[r²SCAN] WSi2 in I4/mmm, He trapped at a vacancy of Si, He next to 9 Si and 5 W, including the vacancy's formation, He taken from He gas, removed Si referred to the pure element (remark: not checked against measurements; vacancy energies converge slowly with the cell's size in this crystal): solution energy without ZPE correction = 3.94 eV, heat of solution with zero-point correction = 4.04 eV
[r²SCAN] amorphous In-Ga-Zn oxide (In:Ga:Zn = 1:4:1), Ga atom (bonded to 4 O; 3.96 Å from the defect) at an O vacancy (charge 0; the missing O was bonded to 2 Ga; nearest metals Ga at 1.7 Å, Ga at 1.7 Å, Zn at 2.7 Å, Ga at 2.9 Å and Zn at 3.1 Å) (remark: not checked against measurements; a learned potential made the glass; with the core hole its sign may differ): initial-state Ga 1s core-level shift (CLS) from the mean Ga binding energy in the defect-free film = 0.01 eV, Ga 1s binding energy shift in the initial-state approximation, relative to the same atom without the defect = 0.04 eV
[r2SCAN+rVV10 on rescaled r2SCAN geometries] Ta2AlC in P63/mmc, N trapped at a vacancy of Ta, N next to 3 Al and 1 Ta (remark: not checked against measurements; a site further from the vacancy may bind it more): vacancy trapping energy of interstitial nitrogen neglecting zero-point energy (positive when trapping is favorable) = -0.77 eV, zero-point-corrected vacancy binding energy E_bind of interstitial N (ZPE from r2SCAN, positive when binding is favorable) = -0.77 eV
[LC-ωPBE-D3(BJ)/SMD//B3LYP-D4] aqueous cleavage of the Si-Si bond of SiHF-Si on an edge of a ten-atom cage cut from silicon and capped with H, as on a (100) face (a cluster model of silicon) by acid hydrolysis with H3O⁺, 3 extra explicit H2O, [etchant] = 1 M, associative pathway (remark: this method missed its lab check; probably too high, as the hydronium must stay beside the bond): largest free energy barrier at 25 °C measured from the reactants or any preceding minimum = 168.7 kJ/mol, log10 of the Eyring rate constant per bond (s⁻¹) at 25 °C and 1 M etchant = -16.8
[optB88-vdW//rev-vdW-DF2] the reaction Ni(Cp)* → Ni(cyclo[CCHCHCHCH])* + H* on Al/Ni-terminated NiAl(110) precovered with 3.2 I per nm², 0.94 nm² cell (remark: the same calculation in rev-vdW-DF2 missed its lab check on clean surfaces' barriers; an adsorbate's ring lies on the surface, and has nearly left its metal; the barrier may be too high, as the path starts above the reactants' lowest state): reverse activation energy relative to the separately adsorbed products = 1.05 eV
[r²SCAN] Cl substituting for Si at the coincidence interface of B20 CoSi(001) with TiN(001), Si replaced by a solute atom 1.1 Å from the interface, coverage one solute per 0.77 nm², 4 and 9 surface cells matched, relative rotation 0°, TiN strained -2.4% and -2.4% (remark: not checked against measurements; an idealized interface, with no sites tried inside the TiN; r2SCAN probably overstates its magnetism; the host has moments that may be an artifact; the interface was relaxed in a higher electronic state): segregation energy from substitutional solution in the CoSi bulk (negative when the solute is bound) = -2.72 eV
[B3LYP-D4/C-PCM] the aqueous cleavage of the Si-O bond of SiF-O at a corner of the prism Si6O9, on the edge between its two triangles, whose other corners bear H (a cluster model of SiO2) by OH⁻, 3 further explicit waters, etchant at 1 mol/L, associative path (remark: this method missed its lab check): increase in Gibbs energy at 25 °C across the pair of points setting the barrier in ωB97M-V = 36.5 kJ/mol
[r²SCAN] P-site vacancy with F added, near the interface of pseudomorphic In₀.₅Ga₀.₅As on InP(001), 2.3 Å from interface 1 on the InP side (remark: one site in one model; includes a wider rearrangement of the stack; not checked against measurements): energy released on binding a free F atom, with the defect in charge state 0 both before and after = 5.28 eV, E_bind(F) (isolated-atom reference, exothermic positive, EF at midgap of In₀.₅Ga₀.₅As) = 4.98 eV, energy cost of removing the bound F as a free atom with EF at the conduction band edge of In₀.₅Ga₀.₅As = 5.08 eV
[HSE] O_i near the SiO₂/Si₀.₅Ge₀.₅(001) interface, Si₀.₅Ge₀.₅ coherently strained to Si, 1.7 Å into the Si₀.₅Ge₀.₅ from interface 1, 2 Si neighbours at charge 0, 3 Si at charge -2 (remark: one site in one model; one charge is only metastable; its depth differs with its charge; this method missed its lab check): ε(0/-1) − E_VBM, Si₀.₅Ge₀.₅ = 4.34 eV, E_CBM(Si₀.₅Ge₀.₅) − ε(0/-1) = -3.60 eV, (0/-1) charge transition level above the VBM of amorphous SiO₂ = 8.33 eV, separation between the amorphous SiO₂ conduction-band edge and the 0/-1 trap level, EC − Et = -0.86 eV, ε(0/-2) − E_VBM, Si₀.₅Ge₀.₅ = 2.42 eV, E_CBM(Si₀.₅Ge₀.₅) − ε(0/-2) = -1.69 eV
[transition-state theory on HSE06-D3(BJ)//r2SCAN+rVV10] otherwise clean Si0.5Ge0.5(001)-2×1, strained to the lattice of Si (−2.0%), reaction AsH* → As* + H* (decomposition of an adsorbed fragment; the group's H moves to a surface Si atom that is two bonds from its site) bridging the two atoms of one dimer (Si and Si), 2.36 nm² cell (remark: r2SCAN+rVV10 missed its lab check on barriers; one random arrangement of the alloy): log10 of the rate constant in s⁻¹ at 400 °C = 7.4, log10 of the rate constant in s⁻¹ at 600 °C = 8.6, log10 of the rate constant in s⁻¹ at 800 °C = 9.4, log10 of the rate constant in s⁻¹ at 1000 °C = 10.0
[PBEsol on HSE06 geometries] monoclinic HfO₂, In–H complex (In_Hf–Hᵢ), defect charge +1, electron spin 1/2, point symmetry ~C1: combined contribution of all hydrogen atoms to the net spin magnetisation = 0.00 electrons, combined contribution of all hafnium atoms to the net spin magnetisation = -0.03 electrons, combined contribution of all indium atoms to the net spin magnetisation = 0.00 electrons, combined contribution of all oxygen atoms to the net spin magnetisation = 1.02 electrons
[r2SCAN+rVV10] one O atom on free-standing graphene with a divacancy whose 4 rim atoms each carry one H (remark: r2SCAN+rVV10 missed the one such barrier measured; only between two bound sites, not for getting free; a lower state that displaces an atom of the sheet isn't counted): energy barrier for crossing the sheet from the most stable site = 1.26 eV